Calculated properties

When K3SbO4(011) surface in P2/c is calculated with r²SCAN, the surface energy is 0.34 J/m2. When the (321) surface of Cu3Ru4O12 in Im-3 is calculated with r²SCAN, the surface energy is 1.53 J/m2. We ran r2SCAN+rVV10 on AlSiCN(01-13) surface in P3m1 (remark: may be polar) and found that its surface energy is 3.27 J/m2. When the (102) surface of Ho4NiRh3 in Pmmm (no spin) is calculated with r²SCAN, the surface energy is 1.42 J/m2. We ran r²SCAN on AlCeSi2(0001) surface in P-3m1 and found that its surface energy is 0.87 J/m2. When Cd3LiCsO4(10-1) surface in Cm is calculated with r²SCAN, the surface energy is 0.57 J/m2. We ran r²SCAN on RuV2N(10-12) surface in P63/mmc and found that its surface energy is 2.55 J/m2. We ran r²SCAN on Nb2Ta3B6(113) surface in Amm2 and found that its surface energy is 2.96 J/m2. When SnAuNi(101) surface in Pnma (ISPIN = 1) is calculated with r²SCAN, the surface energy is 1.12 J/m2. When the (211) surface of B2 MnZn in Pm-3m is calculated with r²SCAN, the surface energy is 1.50 J/m2. We ran r²SCAN on the (01-12) surface of Ca5Al2 in R-3m and found that its surface energy is 0.61 J/m2. When the (10-10) surface of MnAl5 in P-62m is calculated with r²SCAN, the surface energy is 1.19 J/m2.